First-principles data

* MgMn5Cl12 in C2/m: r²SCAN+U+rVV10 hole mass within layers 2.0 m_e, hole density of states mass 3.8 m_e, effective density of valence states at 300 K 1.8e+20 per cm³, distance to the next valence band of its spin 0.00 eV, distance to the valence top of the other spin 0.12 eV
* Hf3Zr2Ge3 in P63/mcm, no. 193: r²SCAN absorption of a small sphere in water (400 to 700 nm) 13 μm²/μm³, absorption of a small sphere in water (700 to 1350 nm) 5.1 μm²/μm³
* Rb2BiCu3F12 in C2/m, no. 12: r²SCAN+U calculated band gap 1.7 eV
* Y3TeI7 in P3m1, no. 156: r²SCAN+rVV10 nearest neighbours (Y–Te) 2.97 Å, nearest neighbours (Y–I) 3.03 Å